DFT results

According to DFT (r2SCAN), a (001)-oriented surface of TiMgN₂ (Pnma, orthorhombic) (3.6-Å-thick slab) has an electron affinity χ of 2.58 eV.